DFT results

| Compound | Symmetry | System | Functional | Remark | Directionally averaged hole effective mass (harmonic mean) [m₀] |
|---|---|---|---|---|---|
| monoclinic RuO4 | C2/c | +0.75% (100) biaxial strain | r2SCAN | doubtful | 4.338 |
| orthorhombic Li2SiO3 | Cmc2_1 | - | r2SCAN | - | 2.399 |